Calculated properties

SRO (I4/mcm, #140); DFT (PBEsol); lattice parameter a 5.481 Å; c-axis length 7.905 Å; theoretical density 6.619 g/cm^3; average nearest-neighbour interatomic distance 2.084 Å; d_min(Ru–any atom) 1.972 Å; vs observed: SrRuO3 (orthorhombic perovskite, Pnma): density 6518 kg/m³